r2SCAN+rVV10 run on otherwise H-covered Si(001)-2×1, gain peak (mostly the Si-H stretch of SiH bonded to Ge and two Si) in the infrared difference spectrum (after less before, reacting groups only, field normal to the surface, 20 cm-1 line width) of the step Si2H6(g) → Si2H5* + H* (at the two atoms of one dimer (bare Si and bare Ge)), 2.4 nm² cell (remark: not checked against measurements; this method's intensities are noisy on Si and Ge, and weak ones by twofold or more; the product may have lower forms) finished: increase in infrared intensity per cell (equivalent single line of the same height) = 13 km/mol